Computed values

When Pm-3m MgPd(111) on Pmn21 Cu2HgSiSe4(010) is calculated with r2SCAN+rVV10 with HSE06 band edges (remark: this method failed a lab check: a barrier's change between two metals on one substrate), the Schottky barrier to the conduction band is 0.0615 eV and the Schottky barrier to the valence band is 0.978 eV. We ran r2SCAN with HSE06 band edges on the Be/AlAs(001) contact (remark: this method failed a lab check: a barrier's change between two contacts on one III–V crystal; this method failed a lab check: a barrier's change between two nitrides or other such compounds on Si or Ge) and found that its Schottky barrier to the conduction band is 0.704 eV and its Schottky barrier to the valence band is 1.29 eV. We ran r2SCAN+rVV10 with HSE06 band edges on the YAg(110)/ZnAl2S4(110) interface (remark: this method failed a lab check: a barrier's change between two metals on one substrate) and found that its Schottky barrier to the conduction band is 0.846 eV and its Schottky barrier to the valence band is 2.57 eV. We ran r2SCAN+rVV10 with HSE06 band edges on the Ni2Si(001)/CuInTe2(110) interface (remark: this method failed a lab check: a barrier's change between two metals on one substrate) and found that its Schottky barrier to the conduction band is 0.208 eV and its Schottky barrier to the valence band is 0.623 eV. When the Ni3Se2(01-12)/B(11-20) interface is calculated with r2SCAN+rVV10 with HSE06 band edges (remark: this method failed a lab check: a barrier's change between two metals on one substrate), the Schottky barrier to the conduction band is 2.13 eV and the Schottky barrier to the valence band is -0.0800 eV. When the CuAl(10-1)/AlF3(0001) interface is calculated with r2SCAN+rVV10 with HSE06 band edges (remark: this method failed a lab check: a barrier's change between two metals on one substrate), the Schottky barrier to the conduction band is 3.36 eV and the Schottky barrier to the valence band is 7.38 eV. We ran r2SCAN+rVV10 with HSE06 band edges on the Pt(111)/RbNdO2(0001) interface (remark: this method failed a lab check: a barrier's change between two metals on one substrate; 4f levels left out) and found that its Schottky barrier to the conduction band is 4.07 eV and its Schottky barrier to the valence band is 0.717 eV. When P42/mnm TaO2(100) on Pnma LaBO3(100), fit 3 is calculated with r2SCAN+rVV10 with HSE06 band edges (remark: this method failed a lab check: a barrier's change between two metals on one substrate), the Schottky barrier to the conduction band is 2.61 eV and the Schottky barrier to the valence band is 4.13 eV.